We ran WC on ordered SrS0.25Se0.75 [No. 65] and found that its hole mass (harmonic mean over directions) is 0.435 m_e.
We ran AM05 on Na2HOBr [No. 11] (remark: doubtful) and found that its hole mass (harmonic mean over directions) is 0.940 m_e.
When ordered Sr3Al2As0.5P3.5 [No. 1] is calculated with LDA, the hole mass (harmonic mean over directions) is 0.349 m_e.
When SrBe2As2 [No. 139] is calculated with BEEF-vdW, the hole mass (harmonic mean over directions) is 0.198 m_e, the shear modulus (Hill average) is 28.62 GPa, the Young's modulus (Hill average) is 74.09 GPa, the elastic constant C11 is 151.9 GPa and the elastic constant C12 is 8.75 GPa.
We ran HISS on Na2CuAsS4 [I-42m] (remark: doubtful) and found that its hole mass (harmonic mean over directions) is 1.681 m_e.
When Ga7NAs6 [No. 146] is calculated with r²SCAN+D3(BJ)-ATM, the hole mass (harmonic mean over directions) is 0.137 m_e.
When ordered MgS0.25Te0.75 [No. 156] is calculated with PBEsol, the hole mass (harmonic mean over directions) is 0.510 m_e, the shear modulus (Hill average) is 11.81 GPa, the Young's modulus (Hill average) is 32.18 GPa, the elastic constant C11 is 55.94 GPa and the elastic constant C12 is 31.92 GPa.
When wurtz-stannite AgCd2GaSe4 is calculated with SG4, the hole mass (harmonic mean over directions) is 0.169 m_e.
We ran OFR2 on Sc3Al2GaN6 [No. 156] and found that its hole mass (harmonic mean over directions) is 4.162 m_e.
When ordered Cd0.5Mg0.5S0.5Se0.5 [No. 6] is calculated with PBEsol, the hole mass (harmonic mean over directions) is 0.423 m_e, the shear modulus (Hill average) is 15.88 GPa, the Young's modulus (Hill average) is 43.36 GPa, the highest zone-centre vibration of the computed cell is 329.9 cm⁻¹, the Poisson's ratio (Hill average) is 0.365 and the longitudinal speed of sound in a polycrystal is 4.287 km/s.
When Zn7S4TeSe2 [No. 8] is calculated with PBEsol, the hole mass (harmonic mean over directions) is 0.343 m_e, the shear modulus (Hill average) is 31.00 GPa, the Young's modulus (Hill average) is 80.91 GPa, the Poisson's ratio (Hill average) is 0.305 and the longitudinal speed of sound in a polycrystal is 4.760 km/s.
When ordered Mg0.5Hg0.5Te [No. 122] is calculated with EV93, the hole mass (harmonic mean over directions) is 0.288 m_e.
We ran EV93 on Sr2Li2SSeF2 [P4mm] (remark: doubtful) and found that its hole mass (harmonic mean over directions) is 0.980 m_e.
When InAl2P2Bi [No. 8] is calculated with MS-B86bl (remark: doubtful), the hole mass (harmonic mean over directions) is 0.342 m_e.
We ran rSCAN on InBPSb [R3m] and found that its hole mass (harmonic mean over directions) is 0.159 m_e.
We ran LDA on BaSrAsI [No. 160] (remark: doubtful) and found that its hole mass (harmonic mean over directions) is 0.612 m_e.
When ordered Mg0.5Zn0.5SnAs2 [No. 7] is calculated with PBEsol+U (remark: doubtful: the gap is so narrow that the bands may be inverted), the hole mass (harmonic mean over directions) is 0.086 m_e.
When Ba2ScAlO5 [Imma] is calculated with r²SCAN (remark: doubtful), the hole mass (harmonic mean over directions) is 0.929 m_e.
When BaCa3MgTe5 [No. 8] is calculated with PBEsol, the hole mass (harmonic mean over directions) is 0.342 m_e.
When Rb3AgI4 [No. 65] is calculated with PBEsol (remark: doubtful), the hole mass (harmonic mean over directions) is 3.334 m_e.
We ran LMBJ on Mg3BiClI2 [No. 6] (remark: doubtful) and found that its hole mass (harmonic mean over directions) is 0.452 m_e.
When Cs2BaSrF6 [Fm-3m] is calculated with r²SCAN (remark: doubtful), the hole mass (harmonic mean over directions) is 1.482 m_e.
We ran PBEsol on CaPdO3 [No. 148] (remark: doubtful) and found that its hole mass (harmonic mean over directions) is 3.643 m_e.
When ordered Cs0.75Rb0.25Br2 [No. 8] is calculated with r²SCAN+SOC (remark: doubtful), the hole mass (harmonic mean over directions) is 1.050 m_e.
We ran r²SCAN on SrCoO6Br [P312] (remark: doubtful) and found that its hole mass (harmonic mean over directions) is 5.323 m_e.
We ran optB86b-vdW on BeMg3S2Te2 [R3m] and found that its hole mass (harmonic mean over directions) is 0.457 m_e.
When ordered BaSe0.75Te0.25 [No. 47] is calculated with MGGAC, the hole mass (harmonic mean over directions) is 0.577 m_e.
When LiCd2GaO4 [I-42m] is calculated with r²SCAN, the hole mass (harmonic mean over directions) is 0.728 m_e.
When ordered SnPtS3Te0.5Se0.5 [No. 8] is calculated with BEEF-vdW (remark: doubtful), the hole mass (harmonic mean over directions) is 1.182 m_e.
We ran r²SCAN+D3(BJ) on Na2AgRhCl6 [No. 146] (remark: doubtful) and found that its hole mass (harmonic mean over directions) is 4.545 m_e.
When AgBC4P2N2 [No. 35] is calculated with PBEsol+D3(BJ), the hole mass (harmonic mean over directions) is 1.820 m_e.
We ran r²SCAN on ordered Ca2Se0.5S2.5 [No. 8] and found that its hole mass (harmonic mean over directions) is 0.474 m_e.